First-principles data

Q: What does DFT-r2SCAN give for an orthorhombic niobium aluminum carbide Nb5AlC2(013) slab in #71 (remark: perhaps lowered by a distortion)?
A: The surface energy σ is 2.06 J/m².

Q: What does DFT-r2SCAN give for an orthorhombic magnesium tungsten oxide Mg2WO5(110) slab in #63?
A: The surface energy σ is 0.73 J/m².

Q: What does r2SCAN+rVV10 give for the (11-1) face of monoclinic cesium carbonate (Cs2CO3) in #14?
A: The surface energy σ is 0.34 J/m².

Q: What does DFT-r2SCAN give for the (100) surface of RuSi15B8P8 in C2?
A: The surface energy σ is 1.53 J/m².

Task: estimate the r2SCAN+rVV10 result for a wurtzite-derived zinc antimony nitride(100) slab.
Answer: surface energy σ 1.42 J/m²

Q: What does r2SCAN+rVV10 give for a rhombohedral In2Hg3Se5S(10-10) slab in #146?
A: The surface energy σ is 0.40 J/m².

Q: What does DFT-r2SCAN give for an orthorhombic intermetallic Mg4PdGa3(101) slab in #25?
A: The surface energy σ is 0.81 J/m².

Q: What does DFT-r2SCAN give for the (14-50) face of rhombohedral zinc gallate (ZnGa2O4) in #148?
A: The surface energy σ is 1.27 J/m².

Task: estimate the DFT-r2SCAN result for an orthorhombic hafnium titanium nitride HfTi3N(021) slab in #31.
Answer: surface energy σ 2.21 J/m²

Q: What does DFT-r2SCAN give for the (115) surface of SrNdNi2Ge4 in Amm2 (no spin)?
A: The surface energy σ is 1.11 J/m².

Q: What does DFT-r2SCAN give for a tetragonal intermetallic TiGa2(118) slab in #141?
A: The surface energy σ is 1.36 J/m².

Q: What does r2SCAN+rVV10 give for a monoclinic thallium manganese chloride Tl2MnCl4(111) slab in #11?
A: The surface energy σ is 0.25 J/m².

Q: What does DFT-PBEsol give for the (10-1) surface of Nd2CoGe2 in C2/m (no spin)?
A: The surface energy σ is 1.26 J/m².

Q: What does DFT-r2SCAN give for a triclinic lutetium yttrium silver selenide LuY15Ag16Se32(-111) slab in #1?
A: The surface energy σ is 0.56 J/m².

Q: What does DFT-r2SCAN give for an orthorhombic niobium nitride Nb2N3(013) slab in #62?
A: The surface energy σ is 1.52 J/m².

Q: What does r2SCAN+rVV10 give for the (101) surface of defect chalcopyrite CdAl2Te4 in I-4 (remark: may be polar)?
A: The surface energy σ is 0.50 J/m².

Q: What does DFT-r2SCAN give for the (112) surface of DyMn2Si2 in I4/mmm?
A: The surface energy σ is 1.78 J/m².

Task: estimate the DFT-r2SCAN result for a monoclinic silver tin telluride Ag3SnTe3(100) slab in #14.
Answer: surface energy σ 0.06 J/m²

Q: What does DFT-r2SCAN give for the (010) surface of Al2SiTe in Pna21?
A: The surface energy σ is 0.65 J/m².

Task: estimate the DFT-r2SCAN result for a rhombohedral Tm4N3S(01-18) slab in #166.
Answer: surface energy σ 1.10 J/m²

Q: What does r2SCAN+rVV10 give for the (110) surface of Cu2BeGeTe4 in I-42m?
A: The surface energy σ is 0.54 J/m².

Task: estimate the DFT-r2SCAN result for the (111) surface of Pd4AuB in C2/m.
Answer: surface energy σ 1.53 J/m²

Task: estimate the DFT-r2SCAN result for a tetragonal intermetallic Y2RhGa8(100) slab in #123.
Answer: surface energy σ 1.00 J/m²

Q: What does DFT-PBEsol give for an orthorhombic tungsten silicide W2Si(100) slab in #70?
A: The surface energy σ is 2.84 J/m².

Task: estimate the r2SCAN+D4 result for a trigonal HfTeSe(11-20) slab in #156.
Answer: surface energy σ 0.74 J/m²

Task: estimate the RPBE result for a beta-silver telluride(31-2) slab.
Answer: surface energy σ 0.02 J/m²

Task: estimate the DFT-r2SCAN result for the (30-1) surface of Cu8Mg4Ge4Te15S in Cm (remark: may be polar).
Answer: surface energy σ 0.40 J/m²

Task: estimate the DFT-r2SCAN result for a triclinic cobalt nickel silicide CoNi7Si8(11-2) slab in #2 (no spin).
Answer: surface energy σ 2.08 J/m²

Q: What does r2SCAN+rVV10 give for a tetragonal intermetallic CaTi2Ir2(104) slab in #139?
A: The surface energy σ is 1.87 J/m².

Q: What does DFT-r2SCAN give for a tetragonal yttrium silicide YSi3(301) slab in #139?
A: The surface energy σ is 0.95 J/m².

Task: estimate the r2SCAN+rVV10 result for a triclinic Si24Se47S(01-1) slab in #1.
Answer: surface energy σ 0.13 J/m²

Task: estimate the DFT-r2SCAN result for a cubic sodium palladium sulfide NaPd3S4(100) slab in #223.
Answer: surface energy σ 0.57 J/m²